Simulation summary

Formula & Space group & Case & Functional & Remark & Result \\
\hline
adsorbed N$_{2}$H$_{4}$ on Ni(111) & - & - & detailed balance with unit sticking on rev-vdW-DF2 & this method missed its lab check on binding energies & log₁₀ of the desorption rate coefficient in s⁻¹ at 200 °C 4.2; log₁₀ of the desorption rate coefficient in s⁻¹ at 300 °C 6.4; log₁₀ of the desorption rate coefficient in s⁻¹ at 400 °C 7.9 \\
gaseous butanal & - & C atom (bonded to 3 H and C), one molecule in free space & r2SCAN on r2SCAN+rVV10 geometries & - & net Bader charge of the carbon atom in the ground state 0.00 e; Bader charge of C with the core hole (hole charge included) -1.11 e \\
tantalum-doped 2H-WS$_{2}$ (P63/mmc) at a doping concentration of 2.3×10²¹ cm⁻³ (12.5% of W sites) & - & layered bulk crystal, periodic neutral dopants, pristine r2SCAN+rVV10 cell, no SOC & LAK on r2SCAN+rVV10 geometries & not checked against measurements & Ω$_{cell}$ × rms hole–dopant matrix element M$_{kk}$′ for k and k′ 1.14 Å⁻¹ apart at 0.96 eV from the band edge 83 eV Å³ \\
N-doped amorphous In-Zn-O (one N_O, In:Zn = 1:2) & - & oxygen position formerly bound to four indium atoms at 2.11, 2.13, 2.26 and 2.32 Å, Fermi level at the bottom of the conduction band, relative to half a molecule each of N$_{2}$ and O$_{2}$ & HISS & a learned potential made the glass; not checked against measurements, and a related check on crystals missed; one site in one model; includes a lasting rearrangement of the glass & energy of formation for charge state +1 5.58 eV \\
gaseous RuCl2(OH) & - & name: dichloro(hydroxo)ruthenium & r2SCAN-D4//ωB97X-D3(BJ) & not checked against measurements & vertical detachment energy of the anion 3.24 eV \\
a 5-layer stack of WS2 in AbA CaC AbA BaB AbA stacking & - & sites lettered from the bottom, anions in capitals & r2SCAN+rVV10 & not checked against measurements & Γ-point valence band edge referenced to the upper vacuum level -5.340 eV; VBM weight on layer 1 from the bottom 5 %; VBM weight on layer 2 from the bottom 22 %; VBM weight on layer 3 from the bottom 38 %; VBM weight on layer 4 from the bottom 28 %; VBM weight on layer 5 from the bottom 6 % \\
amorphous InZnO_x (In/Zn = 1/3) & - & Zn atom (bonded to 4 O at 1.92 to 2.04 Å), non-defective cell, melt-quench realization 2 & r2SCAN with semicore states & such values missed their lab check; a learned potential made the glass & ⁶⁷Zn NMR quadrupolar coupling parameter C_Q -20.0 MHz \\
tetragonal P42/nmc phase of HfO$_{2}$ with 6.25% Ce on cation sites, the dopants filling neighbouring cation planes one after another, planes normal to the polar phase's c axis & - & no applied stress or strain, modeled with a Hf$_{30}$Ce$_{2}$O$_{64}$ cell & HSE & not checked against measurements & smallest of the three pseudocubic lattice parameters 5.080 Å; intermediate pseudocubic lattice parameter 5.081 Å; pseudocubic long-axis length 5.205 Å \\
bare amorphous InGaZnO4 & - & O atom (bonded to C, and to Ga of the surface) of intact adsorbed CO2, coverage 0.86 per nm² & r2SCAN+rVV10 & one small patch, and a learned potential made the glass; a bond of the surface opens & bond length d(O-C) 1.31 Å; O–Ga bond length to the surface 1.85 Å; height h above the top non-H atom of the adsorbate-free slab -0.2 Å \\
*SiH$_{4}$ → *SiH$_{3}$ + *H on (CH$_{3}$)$_{3}$CN*-precovered Mo(110), 1.7 (CH$_{3}$)$_{3}$CN* nm⁻² & - & surface cell area 1.75 nm² & RPBE//rev-vdW-DF2 & an adsorbed state may be short-lived; no saddle was found on the path; the top lies below the separated reactants or products & proposed-path E$_{max}$ relative to infinitely separated product adsorbates 0.36 eV \\
an isolated pair of neutral Ar and Pt atoms & - & lowest electronic state found, head-on collision, by centre-of-mass energy & scalar-relativistic LDA & not checked against measurements & minimum approach distance at an energy of 300 eV 0.843 Å; minimum approach distance at an energy of 1000 eV 0.612 Å; minimum approach distance at an energy of 3000 eV 0.432 Å \\
elementary step SiH$_{2}$SiH$_{2}$_ad → 2 SiH$_{2}$_ad on Si-terminated NbSi$_{2}$(10-12) & - & - & rev-vdW-DF2 & this method missed its lab check; an adsorbate has partly split & E$_{a}$ from the adsorbed reactant 0.29 eV \\
β-Ga2O3 & C2/m & interstitial Mn, in the lowest form on its migration path & r²SCAN & a rival form or path lies close; not checked against measurements & relaxation volume of the defect with charge +3, electron chemical potential at the VBM 16.3 Å3; charge-state +3 relaxation volume, Fermi level pinned to the conduction band edge 38.0 Å3 \\
o-HfO$_{2}$ & Pca2$_{1}$ & N at an interstitial site, chemical potentials referenced to the elemental phases & HSE & a lower state may be missing; not checked against measurements & charge-state -1 formation energy (E$_{F}$ at the VB maximum) 7.55 eV; charge-state -3 formation energy (E$_{F}$ at the VB maximum) 14.64 eV \\
bromine atom replacing sulfur in a free-standing 2H-MoS$_{2}$ monolayer & - & - & HSE & a further charge may be stable & most stable charge state for E$_{F}$ at midgap 1 e; highest thermodynamically stable charge state 1 e; minimum stable charge state 0.00 e \\
hydroxylated wurtzite ZnO(0001) with 5.6 bridging OH per nm², after adsorbing 0.9 HF per nm² & - & 1.08 nm² surface cell & r2SCAN+rVV10 & a rebuilt layer, which a real surface needn't reach; the polar slab has an unscreened field & mean Bader charge of added H bonded to 1 O 0.62 e; d(H-O), mean for added H bonded to 1 O 0.985 Å \\
monoclinic P21/c ZrO$_{2}$ co-doped with In (12.5%) and Nb (12.5%) on the cation sublattice & - & cell and ions relaxed to zero stress, single Zr$_{24}$In$_{4}$Nb$_{4}$O$_{64}$ SQS cell & HSE & not checked against measurements & smallest of the three pseudocubic lattice parameters 5.136 Å; intermediate pseudocubic lattice parameter 5.171 Å; pseudocubic long-axis length 5.335 Å \\
amorphous phase of In-Ga-Zn-O with 1:1:2 cation stoichiometry & - & O atom (neighbours Ga at 1.84 Å (which has 4 O), Zn at 1.95 Å (4 O), Zn at 1.95 Å (4 O), Zn at 2.41 Å (4 O); 2.58 Å from the defect) at an O vacancy holding one H (charge +1; as H on metal; the missing O was bonded to 1 In and 2 Zn; nearest metals Zn at 1.8 Å, Zn at 1.9 Å, In at 2.8 Å, Zn at 2.8 Å and Zn at 3.3 Å) & r2SCAN ΔSCF & not checked against measurements; a learned potential made the glass; without the cell's charged background, about 0.2 eV higher per unit of positive charge & O 1s chemical shift in binding energy, referenced to the average of all O sites in the defect-free film 0.47 eV \\
In-doped layered hexagonal GaN (33.3% of cation sites, layers held flat) & - & ε$_{xx}$ = ε$_{yy}$ = -3% referred to the wurtzite phase's (0001) plane, one SQS realization, Ga$_{32}$In$_{16}$N$_{48}$ & LDA & not checked against measurements & film energy relative to the wurtzite-type film 626.3 meV per formula unit \\
PdTe2 & P-3m1 & r2SCAN structure & HSE06 + Boltzmann transport with a constant mean free path & the same calculation in r2SCAN missed its lab check; without dispersion, so weakly bound layers or chains may lie too far apart & 1/(e·abs(mean R$_{H}$)) at 295 K 1.31 ×10²² cm⁻³; μ$_{H}$(295 K) per nm of mean free path 3.20 cm²/(V s) \\
gaseous AsHF2⁻ & - & doublet, anion of: difluoroarsine & ωB97X-D3(BJ) & - & As Hirshfeld charge -0.07 e; H Hirshfeld charge -0.07 e; Hirshfeld charge q(F) per atom -0.43 e; Hirshfeld spin density on As 0.85; Hirshfeld spin density on H 0.03; unpaired spin population on each fluorine from Hirshfeld analysis 0.06 \\
gas-phase reaction HfCl3(NEtMe) → HfCl3(NHMe) + C2H4 & - & - & transition-state theory on CCSD(T)//PBE0-D3(BJ) & not checked against measurements & log10 k$_{uni}$ (s⁻¹) in the high-pressure limit at 200 °C -23.2; log10 k$_{uni}$ (s⁻¹) in the high-pressure limit at 300 °C -16.8; log10 k$_{uni}$ (s⁻¹) in the high-pressure limit at 400 °C -12.3 \\
RuAl intermetallic & Pm-3m & biaxial tension, ε$_{xx}$ = ε$_{yy}$, σ$_{zz}$ = 0, z ⊥ (110) & r²SCAN & run without spin, though a magnetic state lies lower at the highest stress; past the first instability in r2SCAN & ΔV/V$_{0}$ at 8% biaxial strain 10.0 %; ΔV/V$_{0}$ at 10% biaxial strain 12.1 %; ΔV/V$_{0}$ at 11.1% biaxial strain 12.9 %; ΔV/V$_{0}$ at 12% biaxial strain 13.4 %; ΔV/V$_{0}$ at 13% biaxial strain 13.8 %; ΔV/V$_{0}$ at 14% biaxial strain 13.8 % \\
gas-phase DEA pathway of GaCl(NH$_{3}$) with GaCl⁻ as the ionic fragment and NH$_{3}$ as the neutral fragment & - & - & CCSD(T)//ωB97X-D3(BJ) & not checked against measurements & thermochemical onset at 0 K 0.18 eV \\
thermal ALD of Ru on Ru(0001) from RuOF4, then CH3CH2I, then H2 & - & doses: 10 Pa for 2 s then 100 Pa for 10 s then 100 Pa for 10 s, with 5 s purges & a mean-field microkinetic model on r2SCAN+rVV10//rev-vdW-DF2 (worse than guessing on published processes) & this model missed its lab check; the window has gaps & maximum deposition temperature within the ALD window, scanned from 50 to 400 °C 400 °C \\
hafnon (HfSiO$_{4}$) & - & C at an interstitial site & HSE & - & nearest-neighbour C–O distance, charge state +4 1.24 Å; nearest-neighbour C–O distance, charge state +2 1.29 Å; nearest-neighbour C–O distance, charge state 0 1.25 Å; nearest-neighbour C–O distance, charge state -1 1.39 Å; nearest-neighbour C–O distance, charge state -2 1.51 Å \\
Y,H-codoped monoclinic Hf$_{0.5}$Zr$_{0.5}$O$_{2}$ (P21/c) with Y on 3.12% of cation sites and H on 1.56% of anion sites & - & cell and ions relaxed to zero stress, single Zr$_{16}$Hf$_{15}$YO$_{63}$H SQS cell & r2SCAN+rVV10 & - & theoretical density 7.803 g cm⁻³; ω$_{eff}$ of the polar phonons 352 cm-1 \\
the reaction HCl* + O* → OH* + Cl* on Ni/Si-terminated NiSi(111) & - & - & RPBE//rev-vdW-DF2 & - & energy barrier measured from the isolated adsorbed reactants 0.14 eV \\
amorphous In-Ga-Zn oxide (In:Ga:Zn = 2:3:1) & - & In atom (neighbours O at 2.09, 2.10, 2.12, 2.21 and 2.31 Å; nearest metal Ga at 3.13 Å; 2.37 Å from the defect) at an O vacancy (charge +1; the missing O was bonded to 2 In and 2 Ga; nearest metals In at 2.0 Å, In at 2.4 Å, Ga at 2.4 Å, Ga at 2.7 Å and Zn at 3.1 Å) & r²SCAN & a learned potential made the glass; it may ionize in a larger cell; this form is never the stable one in HSE06 & s-orbital spin population in the atom's PAW sphere 0.014 electrons; α minus β p-electron population in the atom's PAW sphere 0.009 electrons; net spin of d character in the atom's projector augmented-wave sphere 0.004 electrons \\
CF$_{2}$ adsorbed on fluorinated bixbyite Y$_{2}$O$_{3}$(111) with 3.1 bridging F per nm² & - & not dissociated, surface concentration 0.52E14 cm-2 & r2SCAN+rVV10 & at best metastable, as a reacted form is lower in r2SCAN+rVV10 & deformation energy of the surface 0.82 eV; distortion energy of the adsorbate, E$_{dist}$,ads 0.93 eV; E$_{int}$ between the deformed adsorbate and surface -4.11 eV; E$_{ads}$,nl (nonlocal dispersion part of the adsorption energy) -0.21 eV; change in zero-point vibrational energy on adsorption 0.07 eV; ω$_{max}$ of the adsorbate (harmonic) 1124 cm-1 \\
aqueous Si–Si bond cleavage in Si(OH)$_{3}$-SiH$_{3}$ (a cluster model of silicon) by H2O with the assistance of H$_{3}$PO$_{4}$ & - & associative attack at 1 molar etchant, with 3 more water molecules included explicitly & ωB97M-V/SMD//B3LYP-D4 & this method missed its lab check & ΔE$_{elec}$ of the reactant complex vs. separated reactants -44.0 kJ mol⁻¹; relative electronic energy of TS1 (Si–O bond forming, separated reactants = 0) 5.2 kJ mol⁻¹; electronic energy of INT (adduct) relative to infinitely separated reactants 3.6 kJ mol⁻¹; electronic energy of the second transition state relative to the separated reactants (Si-Si breaks and 3 H transfers) 46.6 kJ/mol; electronic energy of the post-reaction complex with respect to the separated reactants -144.3 kJ mol⁻¹ \\
gas-phase reaction Si3H8 + HF → SiH(SiH3)2F + H2 & - & - & CCSD(T)//PBE0-D3(BJ) & not checked against measurements; the barrier from the reactants' complex may be much higher & single-step enthalpy of the transition state relative to separated reactants at 298 K 143.2 kJ mol⁻¹ \\